When TiNbVO6 [Pc] is calculated with r2SCAN, with HSE06's ε∞, the highest Γ-point phonon frequency including LO–TO splitting is 850 cm⁻¹ and the refractive index for light polarised along the slowest principal axis is 2.49.

When alpha-BiFeO3 is calculated with r2SCAN+U, with HSE06's ε∞, the highest Γ-point phonon frequency including LO–TO splitting is 654 cm⁻¹.

When Cu(BF4)F [P21/c] is calculated with r2SCAN, with HSE06's ε∞, the highest Γ-point phonon frequency including LO–TO splitting is 1254 cm⁻¹ and the combined spectral width of the hyperbolic regions is 481 cm⁻¹.

We ran r2SCAN+U+rVV10, with HSE06's ε∞ on CuBeF4 [P2_1/c, no. 14] and found that its highest Γ-point phonon frequency including LO–TO splitting is 925 cm⁻¹ and its combined spectral width of the hyperbolic regions is 272 cm⁻¹.

We ran r2SCAN+U, with HSE06's ε∞ on Cu2MnTi2O8 [Pmn2_1, no. 31] and found that its highest Γ-point phonon frequency including LO–TO splitting is 767 cm⁻¹ and its Δn(0) is 1.71.

When RbGdTi2O6 [Cmc21] is calculated with r2SCAN, with HSE06's ε∞, the highest Γ-point phonon frequency including LO–TO splitting is 845 cm⁻¹.

We ran PBEsol+U on MnZrF6 [R-3, no. 148] and found that its highest Γ-point phonon frequency including LO–TO splitting is 634 cm⁻¹, its refractive index for light polarised along the slowest principal axis is 1.47 and its largest principal component of the Born dynamical charge on zirconium is 4.64 e.

We ran r2SCAN, with HSE06's ε∞ on Ta2MoO6 [P4_2/mnm, no. 136] and found that its highest Γ-point phonon frequency including LO–TO splitting is 861 cm⁻¹ and its refractive index for light polarised along the slowest principal axis is 3.49.

We ran r2SCAN+U, with HSE06's ε∞ on SrGdTiVO6 [P2_1, no. 4] and found that its highest Γ-point phonon frequency including LO–TO splitting is 765 cm⁻¹ and its refractive index for light polarised along the slowest principal axis is 2.26.

When MnTi2O5 [C2/c] is calculated with r2SCAN, with HSE06's ε∞, the highest Γ-point phonon frequency including LO–TO splitting is 865 cm⁻¹ and the Δn(0) is 2.61.

We ran r2SCAN+U, with HSE06's ε∞ on triclinic CuWO4 [P-1] and found that its highest Γ-point phonon frequency including LO–TO splitting is 954 cm⁻¹ and its Δn(0) is 1.02.

We ran r2SCAN+U, with HSE06's ε∞ on Bi2FeGaO6 [Pc, no. 7] and found that its highest Γ-point phonon frequency including LO–TO splitting is 674 cm⁻¹.

When Na6Fe3(PO4)4 [P-1, no. 2] is calculated with r2SCAN+U, with HSE06's ε∞, the highest Γ-point phonon frequency including LO–TO splitting is 1141 cm⁻¹.